First-principles data

DFT-r2SCAN gives interstitial C at the Σ7 (321)[-111] symmetric tilt grain boundary in CsCl-type RuAl (one solute atom per 1.00 nm²) (remark: not checked against measurements) a ΔE_seg for the preferred segregation site, vs an interstitial site in bulk RuAl (<0 = bound) of -1.19 eV.